the reaction BHF* → BF* + H* on Ir(211) / RPBE//rev-vdW-DF2 (remark: not checked against measurements) / reaction energy (each species adsorbed separately) -1.43 eV
Ga dangling bond (backed by two Sb and one O) with added H near the interface of Al2O3 on Ga-terminated GaSb(001), 0.0 Å from interface 1 into the GaSb, whose upper (001) face is cation-terminated and abuts Al$_2$O$_3$ / HISS (remark: one site in one model; shallow levels aren't counted; a lower structure may be missing) / stable charge across the gap of GaSb 0.00 e
dissociation step *CCCC → *CCC + *C on the Si-terminated (111) facet of CoSi$_2$ / r²SCAN+rVV10//rev-vdW-DF2 (remark: not checked against measurements; the surface itself rearranges) / reaction energy (each species adsorbed separately) 1.45 eV
(0001) LaF$_3$ surface, reaction La(hfac)* + F* + Hhfac(g) → La(hfac)2* + HF(g) at a top La atom (originally bonded to 9 F), in-plane supercell area: 1.33 nm2 / RPBE//r²SCAN+rVV10 (remark: not checked against measurements; a state may be metastable) / reaction energy of the ligand's uptake 1.71 eV